diffusion of the pair of substitutional B and a vacancy on Si sites along the coincidence interface of Si-terminated NiSi2(111) with Ti-terminated TiN(111), matched at 7:12 surface cells, rotated by 10.9°, TiN strained by -2.8% and -2.8% by DFT (PBEsol) (remark: the same calculation in r2SCAN missed its lab check; an idealized interface) => segregation energy from the same defect in bulk NiSi2 (negative if bound) -0.76 eV